Simulation summary

wurtzite AlN (P63mc), Sb on N's site, charge +1, spin 1/2, about C3v symmetry, nucleus: Al with 3 N at 1.86 to 1.87 Å and 1 Sb at 2.39 Å, 2.39 Å from the atom with the most spin, mean of 3 alike / hybrid DFT (HSE06) (remark: the isotropic part lacks core polarization) / ²⁷Al principal hyperfine constant Aii (smallest in magnitude): -3.52 MHz / principal ²⁷Al hyperfine coupling of second-largest magnitude: -9.06 MHz / largest-magnitude principal component of A(²⁷Al): -9.32 MHz
α-Al2O3 (R-3c), interstitial Co, charge +2, spin 3/2, about Ci symmetry, nucleus: Al with 6 O at 1.81 to 2.08 Å, 2.84 Å from the atom with the most spin, mean of 2 alike / hybrid DFT (HSE06) (remark: the isotropic part lacks core polarization) / ²⁷Al principal hyperfine constant Aii (smallest in magnitude): -0.03 MHz / principal ²⁷Al hyperfine coupling of second-largest magnitude: -0.15 MHz / largest-magnitude principal component of A(²⁷Al): 2.41 MHz